First-principles data

Formula  Space group  Theory  Remark  ΔE_mix vs. P3121 CdSe and P3121 MgSe [meV atom⁻¹]
MgCd₂Se₃  C2  GAM  doubtful: it includes the strain energy of another functional's geometry  7.480
Mg₅CdSe₆  C2/m  HSE06 hybrid DFT  doubtful: a label or description may not fit the structure that was computed  16.06